Computed values

galena (PbS) (Fm-3m, no. 225) by HSEsol -> formation energy -0.6 eV per atom [measured: formation enthalpy = -100 kJ/mol, or -0.518 eV/atom (298 K)]
Pb2Mg(BO3)2 (R-3m, no. 166) by HSE06 -> computed least direct gap 3.77 eV
Zr2TiPb (Fm-3m, no. 225) by GGA-PBE -> volume 22 Å³ per atom
LiCr5Se8 (R3m, no. 160) by r²SCAN -> largest atomic moment 3.33 μB, magnetisation 0.59 T, size of the spin polarisation at Fermi level 100 %, lead of parallel spins over the best other order 28 meV per magnetic atom
LuCo2Be2 (I4/mmm, no. 139) by GGA-PBE -> net magnetic moment 0.0 μB per atom
Mn2TiGa (Fm-3m, no. 225) by r²SCAN -> net magnetic moment 1.2 μB per atom
Bi2MnO3F3 (P21) by r2SCAN+rVV10 (remark: the magnetic order is undecided) -> net magnetic moment 0.4 μB per atom
Cs3AcBr6 (R-3c, no. 167) by r2SCAN+rVV10 -> density 4.00 g/cm³, energy above competing phases 58 meV/atom, cohesive energy 3.66 eV/atom
Ti4CoGeSb2 (I4/mcm, no. 140), spin-restricted by r²SCAN -> density 7.08 g/cm³, cohesive energy 4.55 eV/atom, states at Fermi level 1.04 per eV per atom
LiMgPtSn (F-43m, no. 216) by r²SCAN -> bulk modulus 99 GPa
NaPF6 (Ia-3) by r2SCAN0 -> computed least direct gap 11.47 eV, density 3.08 g/cm³, energy above competing phases 22 meV/atom [measured: NaPF6 (Fm-3m): density = 2.369 g/cm³ (298 K)]
Li4PrZnSb3 (R3m, no. 160) by r2SCAN+rVV10 -> density 4.89 g/cm³
Ca2Co3O7 (C2/m, no. 12) by r²SCAN -> formation energy -1.9 eV per atom
Na2CuTaSe4 (I222, no. 23) by r²SCAN -> formation energy -0.9 eV per atom
VOsSi (Pnma, no. 62), spin-restricted by r²SCAN -> volume 14 Å³ per atom
FeRh2Cd (Fm-3m, no. 225) by r²SCAN -> formation energy -0.1 eV per atom